LiScPdGe [F-43m] by PBEsol -> c44 88.76 GPa, ν_VRH 0.286